DFT results

a (11-20)-oriented trigonal BeCdSSe surface (space group P3m1) (5.7-Å-thick slab) was studied in HISS, where its electron affinity equals 3.18 eV. Within DFT-PBEsol, Zr6Sn2O (space group P4/mnc) is found to have a density of states within about 0.4 eV of the Fermi level of 0.705 states/eV per atom. Neutral hydrogen in an interstitial position (H_i) in cubic CaYIr4 (space group F-43m) (24-site supercell) was studied in DFT-r2SCAN, where its largest shift of a host atom equals 0.080 Å. monoclinic Ba3Pd7In2 (space group C2/m) was studied in DFT-PBEsol (remark: doubtful: it relaxed to a cell whose proportions differ from the given one's by over 8%), where its bulk modulus equals 85 GPa.